DFT results

wurtzite AlN in P63mc, B on Al's site next to C on N's site, charge 0, spin 1/2, about C1 symmetry, nucleus: Al with 3 N at 1.87 to 1.91 Å and 1 C at 2.02 Å, 2.02 Å from the atom with the most spin | HSE06 (remark: the isotropic part lacks core polarization) | smallest-magnitude principal value of the ²⁷Al hyperfine tensor -4.22 MHz | principal ²⁷Al hyperfine coupling of second-largest magnitude -5.71 MHz | ²⁷Al principal hyperfine constant A_ii (largest in magnitude) 14.3 MHz